Simulation summary

## ordered InAs₀.₅Sb₀.₅ (C222)
PBEsol results
volume: 24.5 Å^3/atom

## PdCu2AuSn2 (I4mm)
PBEsol results
volume: 17.0 Å^3/atom

## Co₅PtFeMn (Pmmm)
MACE-MPA-0 (machine-learned potential) results
volume: 12.1 Å^3/atom

## GaPb3 (Fm-3m)
PET-OMat-S (machine-learned potential) results
volume: 29.6 Å^3/atom